DFT results

Q: What does PBE+D3(BJ) give for Br$_{2}$MoN$_{2}$W (space group P$\bar{6}$m2, no. 187) (external pressure of 20 GPa)?
A: The lattice constant a is 2.928 Å, the lattice constant c is 10.26 Å, the density is 10.19 g/cm³, the mean distance to the nearest neighbour is 2.306 Å, the shortest distance from N to its first shell of neighbours is 2.051 Å and the longest distance from N to its first shell of neighbours is 2.324 Å.

Q: What does PBEsol give for YInN2 (space group Cm) (+3.6% biaxial strain in the (010) plane)?
A: The lattice constant a is 17.85 Å, the lattice constant b is 3.331 Å, the lattice constant c is 6.057 Å, the density is 6.805 g/cm³, the mean distance to the nearest neighbour is 2.371 Å and the shortest distance from Y to its first shell of neighbours is 2.380 Å.

Task: estimate the PBE result for wurtzite gallium(III) nitride.
Answer: lattice constant a 3.219 Å, lattice constant c 5.244 Å, density 5.909 g/cm³, mean distance to the nearest neighbour 1.968 Å, shortest distance from Ga to its first shell of neighbours 1.968 Å and longest distance from Ga to its first shell of neighbours 1.976 Å
As measured, it has a = 3.189, c = 5.186 Å (hexagonal) and a density of 6.095 g/cm³ (wurtzite, 300 K).

Q: What does PBE give for Pt$_{3}$RuSi$_{4}$Zr$_{4}$ (space group Pm, no. 6) (+2% [010] uniaxial strain)?
A: The lattice constant a is 6.596 Å, the lattice constant b is 4.012 Å, the lattice constant c is 7.516 Å, the density is 9.714 g/cm³, the mean distance to the nearest neighbour is 2.583 Å and the shortest distance from Ru to its first shell of neighbours is 2.439 Å.

Q: What does LDA give for rubidium fluoride (space group Fm$\bar{3}$m, no. 225)?
A: The lattice constant a is 5.467 Å, the density is 4.245 g/cm³, the mean distance to the nearest neighbour is 2.734 Å, the shortest distance from F to its first shell of neighbours is 2.734 Å and the longest distance from F to its first shell of neighbours is 2.734 Å.
In experiments on RbF (Fm-3m), a = 5.63 Å (NaCl structure, x-ray diffraction) and the density is 3.843 g/cm³ (rock salt, polycrystal).

Task: estimate the PBE result for C$_{3}$HfTi$_{2}$ (space group C2/m, no. 12) (+2% [100] uniaxial strain).
Answer: lattice constant a 10.64 Å, lattice constant b 3.140 Å, lattice constant c 8.911 Å, density 7.684 g/cm³, mean distance to the nearest neighbour 2.194 Å and shortest distance from Ti to its first shell of neighbours 2.151 Å

Task: estimate the PBE result for AuNaO$_{4}$Sc$_{2}$ (space group C2/m, no. 12) (remark: doubtful).
Answer: lattice constant a 12.71 Å

Q: What does PBE give for HfN$_{2}$Ti (space group P4/nmm, no. 129)?
A: The lattice constant a is 3.125 Å, the lattice constant c is 8.832 Å, the density is 9.796 g/cm³ and the mean distance to the nearest neighbour is 2.122 Å.